According to HISS, interstitial H close to the interface of a nitrided SiO2 layer on 4H-SiC(11-20) (0.2 Å into the 4H-SiC from interface 1, bonded to 1 N at charge +1, bonded to 1 Si at charge -1) (remark: one site in one model; one charge is only metastable; the same calculation in HSE06 missed its lab check) has a transition level above valence band of 4H-SiC (+1/0) of 4.46 eV.